1. BaCdSn (P6_3/mmc): r²SCAN D(E) averaged from about 0.2 eV below to about 0.2 eV above EF 0.158 states/eV per atom
2. CoRh2Au (I-4m2): SCAN D(E) averaged from about 0.2 eV below to about 0.2 eV above EF 0.824 states/eV per atom, mean magnitude of the group velocity on the Fermi surface 3.431 10⁵ m/s, electron spin polarization in an energy window around EF -54.46 %, maximum atom-resolved spin moment 2.234 μ_B
3. LuIr (P6_3/mmc), [0001] axis strained uniaxially by -1.2%: N12 D(E) averaged from about 0.2 eV below to about 0.2 eV above EF 1.010 states/eV per atom, mean magnitude of the group velocity on the Fermi surface 3.630 10⁵ m/s, energy difference ΔE with respect to the unstrained lattice 0.533 meV/atom, applied uniaxial stress (σ > 0 for tension) -1.154 GPa
4. Ni3Pd (I4/mmm), in the unit cell of Pt3Pd: DFT-LDA D(E) averaged from about 0.2 eV below to about 0.2 eV above EF 2.281 states/eV per atom, mean magnitude of the group velocity on the Fermi surface 1.887 10⁵ m/s, electron spin polarization in an energy window around EF -83.16 %, maximum atom-resolved spin moment 0.807 μ_B